Computed values

Task: estimate the DFT (r2SCAN) result for tetragonal (P42/nmc) HfO2 co-doped with 6.25 at.% Ba and 6.25 at.% Mo (cation basis) (fully relaxed, single Hf28Ba2Mo2O64 SQS) (remark: the same calculation in r2SCAN+rVV10 missed its lab check; the tetragonal cell is distorted, and is tetragonal only on average).
Answer: relative energy with respect to the ferroelectric Pca2_1 phase -14.4 meV per formula unit

Q: What does DFT (r2SCAN) give for cation–anion co-doped tetragonal ZrO2 (P42/nmc) with Gd on 12.5% of cation sites and F on 6.25% of anion sites (fully relaxed, single Zr28Gd4O60F4 SQS) (remark: the same calculation in r2SCAN+rVV10 missed its lab check)?
A: The relative energy with respect to the ferroelectric Pca2_1 phase is 13.2 meV per formula unit.

Q: What does DFT-PBEsol give for monoclinic (P21/c) Hf0.5Zr0.5O2 with Se on 3.12% of the anion sites (stress-free, one quasi-random Hf16Zr16O62Se2 cell) (remark: not checked against measurements)?
A: The relative energy with respect to the ferroelectric Pca2_1 phase is -67.1 meV per formula unit.

Task: estimate the DFT (r2SCAN) result for non-polar orthorhombic (Pbcn) HfO2 with La on 12.5% of the cation sites and compensating vacancies on 3.12% of the O sites, with the dopants filling adjacent cation planes in turn, normal to the polar phase's b axis (stress-free, Hf28La4O62 cell) (remark: not checked against measurements).
Answer: relative energy with respect to the ferroelectric Pca2_1 phase 31.1 meV per formula unit

Task: estimate the DFT (r2SCAN) result for Ag:HfO2 in the antipolar Pbca phase, 6.25 cation% Ag, with compensating V_O on 4.69% of O sites (fully relaxed, single Hf30Ag2O61 SQS) (remark: not checked against measurements).
Answer: relative energy with respect to the ferroelectric Pca2_1 phase -12.1 meV per formula unit

Task: estimate the HSE06 on r2SCAN+rVV10 geometries result for co-substituted antipolar Pbca-ZrO2 with V at a cation fraction of 6.25% and N at an anion fraction of 3.12% (fully relaxed, single Zr30V2O62N2 SQS) (remark: not checked against measurements).
Answer: relative energy with respect to the ferroelectric Pca2_1 phase 11.0 meV per formula unit

Task: estimate the DFT-PBEsol result for tetragonal (P42/nmc) ZrO2 co-doped with 6.25 at.% Ca and 6.25 at.% W (cation basis) (fully relaxed, single Zr28Ca2W2O64 SQS) (remark: the same calculation in r2SCAN+rVV10 missed its lab check).
Answer: relative energy with respect to the ferroelectric Pca2_1 phase -3.0 meV per formula unit

Q: What does DFT-PBEsol give for Ba,Ta co-doped antipolar orthorhombic Pbca HfO2 with 3.12% Ba and 6.25% Ta on the cation sites (fully relaxed, single Hf29Ta2BaO64 SQS) (remark: not checked against measurements)?
A: The relative energy with respect to the ferroelectric Pca2_1 phase is -17.0 meV per formula unit.

Q: What does r2SCAN+rVV10 give for La,W co-doped antipolar orthorhombic Pbca Hf0.5Zr0.5O2 with 6.25% La and 3.12% W on the cation sites (fully relaxed, single Zr15Hf14La2WO64 SQS) (remark: not checked against measurements)?
A: The relative energy with respect to the ferroelectric Pca2_1 phase is -16.6 meV per formula unit.

Q: What does r2SCAN+rVV10 give for antipolar orthorhombic (Pbca) ZrO2 with Ba on 6.25% of the cation sites and Nb on 12.5% of the cation sites (stress-free, one quasi-random Zr26Nb4Ba2O64 cell) (remark: not checked against measurements)?
A: The relative energy with respect to the ferroelectric Pca2_1 phase is -16.4 meV per formula unit.

Task: estimate the DFT (LDA) result for antipolar orthorhombic (Pbca) HfO2 with Ho on 12.5% of the cation sites and compensating vacancies on 3.12% of the O sites (stress-free, one quasi-random Hf28Ho4O62 cell) (remark: not checked against measurements).
Answer: relative energy with respect to the ferroelectric Pca2_1 phase -2.8 meV per formula unit

Q: What does HSE06 on r2SCAN+rVV10 geometries give for tetragonal (P42/nmc) Hf0.5Zr0.5O2 co-doped with 3.12 at.% Al and 3.12 at.% P (cation basis) (fully relaxed, single Hf15Zr15AlPO64 SQS) (remark: the same calculation in r2SCAN+rVV10 missed its lab check; the tetragonal cell is distorted, and is tetragonal only on average)?
A: The relative energy with respect to the ferroelectric Pca2_1 phase is -24.7 meV per formula unit.

Task: estimate the DFT-PBEsol result for tetragonal (P42/nmc) HfO2 co-doped with 6.25 at.% Sc and 3.12 at.% Mo (cation basis) (fully relaxed, single Hf29Sc2MoO64 SQS) (remark: the same calculation in r2SCAN+rVV10 missed its lab check).
Answer: relative energy with respect to the ferroelectric Pca2_1 phase 56.4 meV per formula unit

Task: estimate the HSE06 on r2SCAN+rVV10 geometries result for monoclinic P21/c Hf0.5Zr0.5O2 co-doped with Al (6.25%) and W (3.12%) on the cation sublattice (fully relaxed, single Zr15Hf14Al2WO64 SQS) (remark: not checked against measurements).
Answer: relative energy with respect to the ferroelectric Pca2_1 phase -61.0 meV per formula unit

Q: What does HSE06 on r2SCAN+rVV10 geometries give for monoclinic P21/c ZrO2 co-doped with Sr (6.25%) and Mo (6.25%) on the cation sublattice (fully relaxed, single Zr28Sr2Mo2O64 SQS) (remark: not checked against measurements)?
A: The relative energy with respect to the ferroelectric Pca2_1 phase is -34.7 meV per formula unit.

Task: estimate the r2SCAN+rVV10 result for monoclinic P21/c ZrO2 co-doped with Sc (9.38%) and V (9.38%) on the cation sublattice (fully relaxed, single Zr26Sc3V3O64 SQS) (remark: not checked against measurements).
Answer: relative energy with respect to the ferroelectric Pca2_1 phase -23.9 meV per formula unit